First-principles data

a mean-field microkinetic model on rev-vdW-DF2 (worse than guessing on published processes) run on thermal ALD of Mo on Mo(110) from MoBr4, then B2H6, doses: 10 Pa for 2 s then 100 Pa for 10 s, with 5 s purges (remark: this model missed its lab check; self-limited growth, with solid B favoured) finished: net Mo growth per cycle (300 °C) = 4.7 atoms/nm², net Mo growth per cycle (400 °C) = 5.9 atoms/nm²
HSE06 ΔSCF on r2SCAN+rVV10 geometries run on clean monoclinic HfO₂(1̄11) slab, surface Hf atom (bonded to 6 O, and to F of the adsorbate; 1.3 Å below the adsorbate-free surface's top heavy atom) beside reacted HF (split into F (on Hf) and H (on O)), coverage 0.76 per nm² (remark: its lab check passed, but had no case like this; other products may be lower; less sure for a transition metal in a compound) finished: core-level Hf 4f7/2 binding-energy shift (relative to the substrate's own line) = -0.03 eV
transition-state theory with Eckart tunneling on PW6B95-D3(BJ)//ωB97X-D3(BJ) run on gas-phase protolysis Pt(MeCp)(CH3)3 + HCOOH → Pt(HCOO)(MeCp)(CH3)2 + CH4 (remark: the same calculation in ωB97M-V missed its lab check on rates) finished: log10 of the rate constant in cm³ molecule⁻¹ s⁻¹ (100 °C, high-pressure limit) = -35.6, log10 of the rate constant in cm³ molecule⁻¹ s⁻¹ (200 °C, high-pressure limit) = -31.3, log10 of the rate constant in cm³ molecule⁻¹ s⁻¹ (300 °C, high-pressure limit) = -28.5, log10 of the rate constant in cm³ molecule⁻¹ s⁻¹ (400 °C, high-pressure limit) = -26.5
RPBE + defect scattering theory run on Al1 Sc1 in Pm3̄m, No. 221 (remark: not checked against measurements; may not be converged with the cell's size; it's magnetic in only some functionals) finished: residual resistivity per at.% of excess Sc (dilute limit, with Sc on Al's site as the compensating defect) = 18.4 μΩ cm